Calculated properties

We ran GGA-PBEsol on Sn₆SiO₈ (F4̄3m) and found that its incompressibility is 42 GPa.
When RhCu₇ (P4/mmm) is calculated with PET-OMAD-S (machine-learned potential), the incompressibility is 164 GPa.
When La₂ZrScGe₂ (Immm) is calculated with PET-OMat-S (machine-learned potential), the incompressibility is 59 GPa.
When Ti₃MoCN (Imm2) is calculated with MACE-MPA-0 (machine-learned potential), the incompressibility is 171 GPa.
We ran PET-OMAD-S (machine-learned potential) on ZrNb₂AlC₂ (P6₃/mmc) and found that its incompressibility is 170 GPa.
We ran GGA-PBEsol on MgSc2HfN4 (P2/m) and found that its incompressibility is 210 GPa.
When TeO3 (R-3c) is calculated with GGA-PBEsol, the incompressibility is 98 GPa.
We ran PET-OMAD-S (machine-learned potential) on Hf₂V₃Pt (R3̄m) and found that its incompressibility is 168 GPa.
When Be₅Ti (P6/mmm) is calculated with r²SCAN, the incompressibility is 130 GPa.
We ran SevenNet-l3i5 (machine-learned potential) on Mn₄Al₄Si₃Ge (I4mm) and found that its incompressibility is 140 GPa.
We ran GGA-PBEsol on Ti3VCN3 (R3m) and found that its incompressibility is 303 GPa.
We ran GGA-PBEsol on CaAsH (P2₁/m) and found that its incompressibility is 42 GPa.
When TiNi₆Cd (P4/mmm) is calculated with PET-OMat-S (machine-learned potential), the incompressibility is 165 GPa.
We ran GGA-PBEsol on InAl₂Sb₃ (Pmn2₁) and found that its incompressibility is 50 GPa.
When La₄S₄TeSe (C2/m) is calculated with PET-OMAD-S (machine-learned potential), the incompressibility is 40 GPa.
When TiV₂Ir (P4₂/mmc) is calculated with GGA-PBEsol, the incompressibility is 231 GPa.